First-principles data

## fluorinated monoclinic HfO2(001) with 7.6 bridging F per nm², recoil ejection of Hf from the surface, kick 25° from the outward normal at a random open azimuth to the Hf atom, which has 4 Hf-O and 2 Hf-F bonds to the surface and lies 1.13 Å below the highest atom, 1.06 nm² cell at 0 K
r2SCAN molecular dynamics results
remark: not checked against measurements; may be off, as the trajectory didn't conserve energy well; a weaker kick sends it skimming sideways, and might free it in the end
ejection threshold energy, Hf leaving as Hf2F2O3: 29.7 eV

## dimerized Si0.5Ge0.5(100) (2×1) with one Cl adsorbed on every dimer atom, recoil ejection of GeCl from the surface, kick 50° from the outward normal at a random open azimuth to the group GeCl as a whole, which has 2 Ge-Ge and 1 Ge-Si bonds to the surface and whose Ge lies 2.05 Å below the highest atom, 1.22 nm² cell at 0 K
r2SCAN molecular dynamics results
remark: not checked against measurements; it passes close to another atom; a weaker kick sends it skimming sideways, and might free it in the end; the threshold for a recoil of one of its atoms alone could be quite different
Eth for recoil ejection: 7.90 eV
threshold recoil energy divided by the unrelaxed removal energy: 1.56

## initially adsorbate-free TiN(100) slab with H added at an areal density of 5.6 nm⁻², recoil ejection of NH2 from the surface, kick along the outward normal to the group NH2 as a whole, which has 2 N-Ti bonds to the surface and whose N lies 0.71 Å below the highest atom, 0.71 nm² cell at 0 K
r2SCAN molecular dynamics results
remark: not checked against measurements; the threshold for a recoil of one of its atoms alone could be quite different
Eth for recoil ejection: 3.93 eV
threshold recoil energy divided by the unrelaxed removal energy: 0.97